formula	space group	case	method	result
CuHgGaI6	C2	-	r2SCAN+rVV10	density 4.86 g/cm³; energy above competing phases 32 meV/atom; cohesive energy 2.23 eV/atom
tetragonal GaNi4Mn2Ge	P4/mmm	-	r2SCAN meta-GGA	largest atomic moment 3.67 μB; magnetisation 1.12 T; size of the spin polarisation at Fermi level 24 %; lead of parallel spins over the best other order 96 meV per magnetic atom
orthorhombic sodium tetrachloroberyllate	Fddd	-	r2SCAN meta-GGA	calculated band gap 5.86 eV
CoCrO3(PO4)	P21	element: Li	r2SCAN+U	mean voltage of filling it with Li 4.77 V; capacity on filling it with Li 103 mAh/g